First-principles data

monoclinic calcium aluminum niobium oxide Ca2AlNbO6 (space group P2_1/c, monoclinic) by DFT-HSE06 → theoretical minimum direct energy gap 5.19 eV, theoretical E_g (with SOC) 5.11 eV
cubic Ca3Pd6Ga2 intermetallic (space group Im-3m, cubic) by DFT-r2SCAN → crystal density 6.94 g/cm³, E_hull (compound itself excluded from the hull) 18 meV atom⁻¹, atomization energy per atom 4.09 eV atom⁻¹, DOS(E_F) 0.39 per eV per atom